DFT results

Cu1 La1 S3 Sn1 (space group Cmcm)
functional: DFT (PBEsol)
volume: 21.4 Å³ per atom

As1 Rh1 S1 (space group P2₁3)
functional: an optimally tuned hybrid (PBE-based, with a spin-orbit correction)
calculated excess of the least direct gap over the band gap, by the optimally tuned hybrid: 0.33 eV

RbAgSe (space group P4/nmm)
functional: r2SCAN+rVV10
density: 5.49 g/cm³
energy above competing phases: 24 meV/atom
cohesive energy: 3.01 eV/atom

Ge1 N3 Th1 (space group P2₁/c)
functional: HSE06 hybrid DFT
calculated least direct gap: 1.62 eV